DFT results

the Ge1 In1 O6 Sb1(110) surface (P42nm) (terminated by 2 O over O, from the bulk band edges) was studied in r2SCAN, where its electron affinity (EA) equals 6.5 eV.

the As1 Bi2 P1 Sr6(10-1) surface (P21/c) (terminated by 2 Sr over Sr, from the bulk band edges) was studied in r2SCAN+rVV10, where its electron affinity (EA) equals 2.1 eV.

Within r2SCAN+rVV10, the (110) surface of MgHgCd2S4 (I-42m) (ending in Cd2S2 over MgHgS2, from the bulk band edges) is found to have an electron affinity (EA) of 4.8 eV.

The (0001) surface of BaZn2V2O8 (P-3) (ending in half a plane of Ba over 3 O, from the bulk band edges) was studied in HSE06, where its electron affinity (EA) equals 0.8 eV.